Computed values

rev-vdW-DF2 run on TiAuAl [P-6m2], (11-20) surface, 8.7 Å film finished: electronic DOS in a window of about ±0.2 eV centered on the Fermi energy = 1.160 states/eV per atom
r2SCAN run on Sr₃AgIn [Cmcm], (001) slab, t_film = 5.6 Å (remark: doubtful) finished: electronic DOS in a window of about ±0.2 eV centered on the Fermi energy = 0.909 states/eV per atom
HSE06 run on La₂Cu₃Ga₆ [P6̄2m], (101̄0) slab, t_film = 13.1 Å finished: electronic DOS in a window of about ±0.2 eV centered on the Fermi energy = 0.440 states/eV per atom
r2SCAN run on LaIrAl [P6̄2m], (101̄0) slab, t_film = 18.3 Å finished: electronic DOS in a window of about ±0.2 eV centered on the Fermi energy = 0.670 states/eV per atom
optB88-vdW run on Pt₄Pd₅Zn₄, (110) slab, approximately 14 Å thick, indexed in the unit cell of the ordered structure finished: electronic DOS in a window of about ±0.2 eV centered on the Fermi energy = 0.594 states/eV per atom
HSE06 run on BaMn₂Ge₂ [I4/mmm], (100) slab, t_film = 6.0 Å finished: electronic DOS in a window of about ±0.2 eV centered on the Fermi energy = 0.299 states/eV per atom, DOS spin polarization near E_F = 6.70 %, maximum local spin moment = 3.593 μ_B
PBEsol run on HfAuAl [P-6m2], (11-20) surface, 11.0 Å film finished: electronic DOS in a window of about ±0.2 eV centered on the Fermi energy = 0.761 states/eV per atom
HSE06 run on Ti₃N [R3̄c], (101̄0) slab, t_film = 5.9 Å finished: electronic DOS in a window of about ±0.2 eV centered on the Fermi energy = 0.666 states/eV per atom
HSE06 run on Fe₂Zr₃Si₄, (010) slab, approximately 8 Å thick, indexed in the unit cell of the ordered structure finished: electronic DOS in a window of about ±0.2 eV centered on the Fermi energy = 0.302 states/eV per atom, DOS spin polarization near E_F = -0.34 %, maximum local spin moment = 2.777 μ_B
mBEEF run on TiTaMo₂ [P4mm], (110) slab, t_film = 8.9 Å finished: electronic DOS in a window of about ±0.2 eV centered on the Fermi energy = 0.983 states/eV per atom
HSE06 run on Mo₂Zn [P3̄m1], (101̄0) slab, t_film = 7.7 Å finished: electronic DOS in a window of about ±0.2 eV centered on the Fermi energy = 0.637 states/eV per atom
r2SCAN+rVV10 run on SrCo₂Sb₂ [I4/mmm], (101) slab, t_film = 8.0 Å finished: electronic DOS in a window of about ±0.2 eV centered on the Fermi energy = 0.632 states/eV per atom, DOS spin polarization near E_F = -13.77 %, maximum local spin moment = 1.747 μ_B
HSE06 run on Zr₂WSi₂ [P4/mbm], (100) slab, t_film = 6.7 Å finished: electronic DOS in a window of about ±0.2 eV centered on the Fermi energy = 0.683 states/eV per atom
PBEsol run on LaRhNiP₂ [P4/nmm], (100) slab, t_film = 12.2 Å finished: electronic DOS in a window of about ±0.2 eV centered on the Fermi energy = 0.401 states/eV per atom
LDA run on Ti2As [I4/mmm] finished: electronic DOS in a window of about ±0.2 eV centered on the Fermi energy = 0.737 states/eV per atom
HSE06 run on CsF₂ [I4/mmm], (001) slab, t_film = 10.7 Å finished: electronic DOS in a window of about ±0.2 eV centered on the Fermi energy = 0.791 states/eV per atom
TM run on Ba₃O [Cmme], (110) slab, t_film = 12.0 Å finished: electronic DOS in a window of about ±0.2 eV centered on the Fermi energy = 1.250 states/eV per atom
r2SCAN run on Hf5Se4 [I4/m] finished: electronic DOS in a window of about ±0.2 eV centered on the Fermi energy = 0.429 states/eV per atom
r2SCAN run on Au₅Ag, (101̄0) slab, ~9 Å slab cut parallel to {11-20} of the hexagonal parent structure, with Mg occupying the outermost Au sites (remark: doubtful) finished: electronic DOS in a window of about ±0.2 eV centered on the Fermi energy = 0.344 states/eV per atom
vdW-DF3-opt1 run on YNbN2 [Pnma], (010) surface, 4.9 Å film finished: electronic DOS in a window of about ±0.2 eV centered on the Fermi energy = 0.602 states/eV per atom
r2SCAN+rVV10 run on Ir₃Rh [I4/mmm], (100) slab, t_film = 9.5 Å finished: electronic DOS in a window of about ±0.2 eV centered on the Fermi energy = 1.076 states/eV per atom
PBEsol run on Hf₂CuGe₂ [C2/m], (010) slab, t_film = 5.7 Å finished: electronic DOS in a window of about ±0.2 eV centered on the Fermi energy = 0.852 states/eV per atom
MS-B86bl run on PdAuSb₂ [P3̄m1], (101̄0) slab, t_film = 11.1 Å (remark: doubtful) finished: electronic DOS in a window of about ±0.2 eV centered on the Fermi energy = 0.457 states/eV per atom
AM05 run on MgLa₂Co₂ [Immm], (010) slab, t_film = 11.4 Å finished: electronic DOS in a window of about ±0.2 eV centered on the Fermi energy = 0.912 states/eV per atom
HSE06 run on MnNiCu2 [I4/mmm], (100) surface, 3.5 Å film finished: electronic DOS in a window of about ±0.2 eV centered on the Fermi energy = 0.323 states/eV per atom, DOS spin polarization near E_F = -28.32 %, maximum local spin moment = 4.273 μ_B
WC run on Sr₂Au₂Bi [Cmmm], (110) slab, t_film = 13.5 Å finished: electronic DOS in a window of about ±0.2 eV centered on the Fermi energy = 0.318 states/eV per atom
PBEsol run on AgNbSe₃ [Cmcm], (100) slab, t_film = 5.2 Å finished: electronic DOS in a window of about ±0.2 eV centered on the Fermi energy = 0.487 states/eV per atom
r2SCAN run on Y₂Mo₂Ge₂C, (100) slab, approximately 9 Å thick, indexed in the unit cell of the ordered structure finished: electronic DOS in a window of about ±0.2 eV centered on the Fermi energy = 0.495 states/eV per atom
HSE06 run on AuBi, (001) slab, thickness ~12 Å, Pd replacing the outermost Au atoms (remark: doubtful) finished: electronic DOS in a window of about ±0.2 eV centered on the Fermi energy = 0.460 states/eV per atom
LDA run on TiNb₂Mo₃ [Cmm2], (010) slab, t_film = 4.5 Å finished: electronic DOS in a window of about ±0.2 eV centered on the Fermi energy = 1.304 states/eV per atom
HSE06 run on Ti₅Ru₄Ga [P4/mmm], (110) slab, t_film = 4.3 Å finished: electronic DOS in a window of about ±0.2 eV centered on the Fermi energy = 0.543 states/eV per atom
LDA run on TaRh₂Al [P4/mmm], (110) slab, t_film = 6.1 Å (remark: doubtful) finished: electronic DOS in a window of about ±0.2 eV centered on the Fermi energy = 0.676 states/eV per atom